First-principles data

We ran r2SCAN+rVV10, against HSE06's band edges on B on C's site in GeSi7C8 (P3m1) and found that its acceptor level above the VBM is 0.83 eV, its trap depth of the deepest defect level, relative to the nearest band edge is 0.83 eV, its acceptor-related emission peak energy is 2.12 eV and its classical capture barrier height in the configuration coordinate diagram is 4.97 eV.
When beryllium at the aluminum position in Ag4 Al7 Ga1 Na4 O16 (#1) is calculated with r2SCAN, against HSE06's band edges, the acceptor level above the VBM is 1.54 eV and the trap depth of the deepest defect level, relative to the nearest band edge is 1.54 eV.
We ran r2SCAN+rVV10, against HSE06's band edges on nitrogen at the oxygen position in Ge1 O3 Sn1 (#148) and found that its acceptor level above the VBM is 0.60 eV and its energy depth of the deepest N-related level is 0.60 eV.
We ran r2SCAN, against HSE06's band edges on arsenic at the selenium position in ordered Ge0.5Si0.5Se2 (#82) and found that its acceptor level above the VBM is 2.18 eV, its acceptor-related emission peak energy is 0.28 eV and its classical capture barrier height in the configuration coordinate diagram is 0.04 eV.
When As on Se's site in Sn(SeO3)2 (Pa-3) is calculated with r2SCAN+rVV10, against HSE06's band edges, the acceptor level above the VBM is 2.87 eV and the trap depth of the deepest defect level, relative to the nearest band edge is 1.95 eV.
We ran r2SCAN+rVV10, against HSE06's band edges on Sb on Te's site in GaTeI (Pnnm) (remark: relaxed again to a b axis 8% shorter than its try's) and found that its acceptor level above the VBM is 0.71 eV and its trap depth of the deepest defect level, relative to the nearest band edge is 0.71 eV.
When nitrogen at the oxygen position in Al1 Cu2 Ga1 O4 (#164) is calculated with r2SCAN, against HSE06's band edges, the acceptor level above the VBM is 0.62 eV, the trap depth of the deepest defect level, relative to the nearest band edge is 0.62 eV, the acceptor-related emission peak energy is 2.07 eV and the classical capture barrier height in the configuration coordinate diagram is 5.48 eV.
We ran a hydrogen-like model (on r2SCAN's band mass) on lithium at the magnesium position in Ge1 Mg1 P2 (#33) (remark: a hydrogen-like estimate) and found that its acceptor level above the VBM is 0.06 eV and its trap depth of the deepest defect level, relative to the nearest band edge is 0.06 eV.